* tetragonal indium sulfide, under biaxial strain of -0.5% in the (001) plane: DFT (LDA) hole mass (harmonic mean over directions) 1.179 m_e, energy relative to the unstrained cell 0.249 meV/atom, mean in-plane stress, positive in tension -0.314 GPa
* CdPbTe2 in R3m, no. 160: RPBE hole mass (harmonic mean over directions) 0.472 m_e
* rutile germanium dioxide, under biaxial strain of -2% in the (001) plane: LAK hole mass (harmonic mean over directions) 1.281 m_e, energy relative to the unstrained cell 10.53 meV/atom, mean in-plane stress, positive in tension -9.035 GPa
* ScAlN2 in Cm: DFT-PBEsol hole mass (harmonic mean over directions) 2.961 m_e
* O6Si2Sn in C222, no. 21, external pressure of 12 GPa: DFT-PBEsol hole mass (harmonic mean over directions) 1.422 m_e
* BST50 (BaSrTi2O6) in Amm2, no. 38, under biaxial strain of -0.5% in the (010) plane: rev-vdW-DF2 hole mass (harmonic mean over directions) 1.160 m_e
* monoclinic sodium hydroxide in P21/m, no. 11, +2.25% biaxial strain parallel to (010), zero out-of-plane strain: DFT (r2SCAN) (remark: doubtful) hole mass (harmonic mean over directions) 1.476 m_e
* GaAl2InO6 in R3, +1.5% shear strain between [1-100] and [0001]: DFT-PBEsol (remark: doubtful) hole mass (harmonic mean over directions) 1.812 m_e
* SrC2N2Se2 in C2/c, -3.6% uniaxial strain along [001]: PBE+D3(BJ) (remark: doubtful) hole mass (harmonic mean over directions) 2.132 m_e
* MgZn2Se3 in P3m1: DFT (LDA) hole mass (harmonic mean over directions) 0.304 m_e
* SnSi4C5 in P3m1, -3% uniaxial strain along [1-100]: GLLB-SC hole mass (harmonic mean over directions) 0.577 m_e
* mercury indium sulfide (HgIn2S4) in I-4, no. 82: DFT (r2SCAN) hole mass (harmonic mean over directions) 0.429 m_e
* AgScSe2 in R3m, no. 160, using the ScAgS2 cell parameters: DFT-PBEsol (remark: doubtful: the gap is so narrow that the bands may be inverted) hole mass (harmonic mean over directions) 0.262 m_e
* BaO6PbZr2 in Cm, no. 8: DFT (r2SCAN) (remark: doubtful) hole mass (harmonic mean over directions) 1.587 m_e
* Pb2ZrTiO6 in Pmm2, +3% biaxial strain in the (001) plane: DFT (r2SCAN) (remark: doubtful: the cells may differ in a second way, such as a distortion that only some of them made, so their differences needn't come from the stated change) hole mass (harmonic mean over directions) 0.594 m_e
* ordered Si0.625Ge0.375 in P-43m, no. 215, under biaxial strain of -2.4% in the (111) plane: GLLB-SC hole mass (harmonic mean over directions) 0.200 m_e